Computed values

With r²SCAN, we obtain for iron at the coincidence-lattice interface of copper (111) with the tantalum-terminated (0001) face of WC-type TaN (Cu replaced by a solute atom 1.1 Å from the interface, coverage one solute per 0.66 nm², 4 and 3 surface cells matched, relative rotation 30°, TaN strained -0.6% and -0.6%) (remark: not checked against measurements; an idealized interface, with no sites tried inside the TaN) a solute segregation energy, referenced to a substitutional site in bulk Cu (negative values favour segregation) of -0.28 eV. With rev-vdW-DF2, we obtain for Ti at the coincidence interface of Cu(111) with two sheets of graphene (a single solute atom per 0.66 nm², 12:13 in-plane cell ratio, misoriented by 16.1°, graphene strained -1.5%/-1.5%) (remark: not checked against measurements; an idealized interface, with no sites tried inside the graphene) an E_seg,min (from a bulk Cu substitutional site, negative if bound) of 0.04 eV. With r²SCAN, we obtain for sigma-5 (310)[001] symmetric tilt grain boundary in fcc Cu with Na impurity (solute on the most highly compressed Cu site, 0.81 nm² of boundary per solute atom) (remark: this method missed its lab check) a solute segregation energy, referenced to a substitutional site in bulk Cu (negative values favour segregation) of -0.18 eV. Calculations on Mg at the Cu(111)/N-terminated wurtzite AlN(000-1) coincidence interface (energetically preferred interstitial site, solute coverage of one atom per 0.72 nm², surface unit cells matched 13:9, relative rotation 13.9°, -2.2% and -2.2% strain on AlN) with r²SCAN (remark: not checked against measurements; an idealized interface, with no sites tried inside the AlN; the cell's two interfaces act on each other across the thin layer) yield a solute segregation energy, referenced to a substitutional site in bulk Cu (negative values favour segregation) of -1.35 eV. With GGA-PBEsol, we obtain for Si segregated to the coincidence interface between Cu(111) and Ti(0001) (1 solute per 0.66 nm², 4:3 surface unit cell match, twist angle 30°, Ti strain -0.6% and -0.6%) (remark: not checked against measurements; an idealized interface, with no sites tried inside the Ti) an E_seg,min (from a bulk Cu substitutional site, negative if bound) of -0.36 eV. With r²SCAN, we obtain for Ge at the coincidence heterointerface of Cu(111) on Si-terminated 3C-SiC(111) (solute on the most open Cu site, one per 0.72 nm², 13:9 cell match, 13.9° rotation, SiC strain -1.4% and -1.4%) (remark: not checked against measurements; an idealized interface, with no sites tried inside the SiC) a solute segregation energy, referenced to a substitutional site in bulk Cu (negative values favour segregation) of 0.15 eV. Calculations on La at the coincidence interface of Cu(111) with bcc Ta(110) (one solute atom per 0.78 nm², matched at 14:10 surface cells, rotated by 10.2°, Ta strained by 3.1% and -2.7%) with r²SCAN (remark: not checked against measurements; an idealized interface, with no sites tried inside the Ta) yield an E_seg,min (from a bulk Cu substitutional site, negative if bound) of -0.72 eV. Calculations on Ag segregated to the coincidence interface between Cu(111) and Mo(110) (most open Cu site substituted, 1 solute/1.11 nm², supercell of 10:8 surface cells, relative rotation 5.3°, strain in Mo 0.3% and -1.7%) with r²SCAN (remark: not checked against measurements; an idealized interface, with no sites tried inside the Mo) yield a solute segregation energy, referenced to a substitutional site in bulk Cu (negative values favour segregation) of 0.00 eV.